AuCu2In (P4/mmm) by PET-MAD-S 1.6 (machine-learned potential) -> lowest Γ-point phonon frequency excluding acoustic modes (imaginary reported as negative) 74.78 cm^-1